Task: estimate the rev-vdW-DF2 result for NH₂NH adsorbed on the (111) face of iridium with an existing adlayer of 1.2 EtCp/nm² (slab area 1.61 × 10⁻¹⁴ cm² per cell) (remark: this method missed its lab check on clean surfaces; the clean surface's cell may differ in width).
Answer: ΔΔE_ads vs. clean surface (positive = weaker binding) 0.38 eV

Q: What does rev-vdW-DF2//r²SCAN+rVV10 give for MeOH adsorbed on hydroxylated α-Al2O3(1-102), with 4.1 terminal OH and 4.1 bridging OH per nm² (adsorbed as the whole molecule, 0.82 per square nanometre) (remark: not checked against measurements)?
A: The E_slab+ads − E_slab − E_ads,free is -1.63 eV.

Task: estimate the G0W0@ωB97X-D3(BJ)//ωB97X-D3(BJ) result for gaseous PbOCl2 (name: dichlorooxolead).
Answer: ionisation energy of occupied level 1, counted from the highest, degenerate levels grouped 10.9 eV

Task: estimate the DFT-r2SCAN result for Si on Hf's site in HfZrO4 (Pc) (net spin 1 μB at charge +1 and 0 μB at charge 0) (remark: it has rearranged away from the named sites; the host also self-traps holes; from an extrapolated curve; such barriers missed their lab check, and real ones can be far lower).
Answer: classical hole capture barrier at charge 0 from the configuration coordinate diagram 0.13 eV and Marcus activation energy for hole capture by the defect in charge state 0 0.16 eV

Task: estimate the PBEsol (partly with r²SCAN force constants) + T-matrix and Boltzmann transport result for Sb on Se's site in zinc-blende ZnSe (F-43m) (charge -1, no free-carrier scattering, 1e20 defects/cm³) (remark: the same calculation in r2SCAN missed its lab check on dopants that give free carriers; the change in the bonds probably reaches beyond the atoms calculated).
Answer: mean phonon-defect scattering rate τ⁻¹ at 0.5 THz from the mass perturbation VM alone 0.0087 ns⁻¹, mean phonon-defect scattering rate τ⁻¹ at 1 THz from the mass perturbation VM alone 0.21 ns⁻¹, mean phonon-defect scattering rate τ⁻¹ at 1.5 THz from the mass perturbation VM alone 2.8 ns⁻¹, mean phonon-defect scattering rate τ⁻¹ at 2 THz from the mass perturbation VM alone 5.8 ns⁻¹ and mean phonon-defect scattering rate τ⁻¹ at 3 THz from the mass perturbation VM alone 2.1 ns⁻¹

Task: estimate the r²SCAN+rVV10 result for SiMe4 adsorbed on bare bixbyite In2O3(111) (coverage 0.56 per nm², intact).
Answer: net QTAIM charge of the adsorbate 0.01 e and vacuum level shift upon adsorption -0.32 eV

Q: What does rev-vdW-DF2 give for the reaction Al(iPr-amd)(C2H5)2* → Al(iPr-amd)(C2H5)* + C2H5* on Al-terminated NiAl(100) (iPr-amd: N,N'-diisopropylacetamidinate) (remark: this method missed its lab check)?
A: The energy of the activated complex relative to the reactant in the gas phase is -1.87 eV.

Task: estimate the DFT-r2SCAN result for a Zn atom (bonded to 5 O at 2.03 to 2.14 Å) in amorphous In-Ga-Zn oxide (In:Ga:Zn = 2:3:1) (defect-free, quenched sample 7) (remark: such values missed their lab check; a learned potential made the glass).
Answer: ⁶⁷Zn quadrupolar coupling constant C_Q 9.6 MHz and asymmetry parameter of the nuclear quadrupole interaction 0.86

Task: estimate the r²SCAN ΔSCF on r²SCAN+rVV10 geometries result for a C atom (in C5H15N2Si; bonded to 3 H and N; one of 4 alike) of the adsorbed product of the step N-H* + SiMe2(NMe2)2 → N-SiMe(NMe2)2* + CH4 on β-Si₃N₄(0001) (6.0 NH₂/nm², 6.0 NH/nm²) (surface coverage 0.67 nm⁻²) (remark: not checked against measurements; the product may have lower forms).
Answer: C 1s core-electron binding-energy shift excluding final-state effects, relative to C coordinated by 3 H and N in gas-phase SiMe₂(NMe₂)₂ -0.23 eV

Task: estimate the ωB97M-V//r²SCAN+rVV10 result for W(CO)6 adsorbed on bare rutile SnO2(110) (coverage 0.78 per nm², intact) (remark: not checked against measurements; depends on the slab's thickness).
Answer: E_slab+ads − E_slab − E_ads,free -1.27 eV

Task: estimate the DFT-r2SCAN result for the Ti(Ga)–V(Ga) pair in β-gallium(III) oxide (most favourable atomic arrangement for each defect charge) (remark: the spin is unsure; the supercell may bias an open shell's anisotropy; not checked against measurements).
Answer: biaxial strain coefficient of the formation energy ((001) plane, tensile strain positive) in charge state +1, Fermi energy at the valence-band maximum 72 meV/% and first derivative of the defect formation energy with respect to tensile strain, [100] uniaxial stress, q = +1, Fermi level pinned at the top of the valence band -19 meV/%

Task: estimate the rev-vdW-DF2//r²SCAN+rVV10 result for the removal of one surface atom as SiH4(g) on 4H-SiC(0001̄) surface with every top C atom bearing one H, once 2.0 H/nm² have been adsorbed (periodic surface cell, 0.98 nm² in area) (remark: not checked against measurements; a rebuilt layer, which a real surface needn't reach; an upper bound; on the hexagonally stacked one of this polytype's two terraces).
Answer: removal energy at the easiest site found, with any ligands taken from the surface 5.19 eV